Simulation summary

hydroxylated (101) face of α-cristobalite SiO2 with 4.9 OH nm⁻² present as single silanols, band of the Si-O stretch of OH bonded to Si (mixed with the motion of the slab's own bonds; one mode per cell) at the reacting site before the step O-HfCl3* + H2O → O-HfCl2(OH)* + HCl (earlier: HfCl4 binds at O-H and loses Cl as HCl), 1.6 nm² surface cell | DFT-PBEsol (remark: such values missed their lab check in r2SCAN+rVV10) | harm. freq. 908 1/cm
(0001)-oriented α-Al2O3 with a hydroxylated surface (15.3 bridging OH sites/nm²), band of the bend of OH bonded to two Al and Hf (the 3rd highest in wavenumber of 3 such; 2 modes per cell) at the reacting site after the step O-H* + Hf(OMe)4 → O-Hf(OMe)3* + MeOH, 1.4 nm² surface cell | r²SCAN+rVV10 (remark: such values missed their lab check in r2SCAN+rVV10; the product may have lower forms; less sure, as it couples to atoms that were held) | harmonic band position averaged over modes with intensities as weights 823 1/cm | ν̃_harm with H replaced by ²H 630 1/cm
4H-SiC [P6_3mc], carbon on the silicon site neighboring a magnesium substitutional on silicon, 4H polytype, charge 0, C1 but nearly Cs symmetry, local vibrational mode: the 3rd highest of 4, mostly of atoms other than the defect's C, in a phonon gap | DFT (r2SCAN) (remark: its lab check passed, but had no case like this; the ground state's spin is unsure) | harm. freq. 681 1/cm
chlorine-terminated Si(001) 2×1 surface, band of the symmetric Si-Cl stretch of Cl bonded to Si (mixed with the motion of the slab's own bonds; Si-Si stretch of Si bonded to three Cl and Si; one mode per cell) at the reacting site after the step SiCl2(g) + Cl* → SiCl3* (at a surface Si atom), 2.4 nm² surface cell | rev-vdW-DF2 (remark: the product may have lower forms; less sure, as it couples to atoms that were held) | harm. freq. 381 1/cm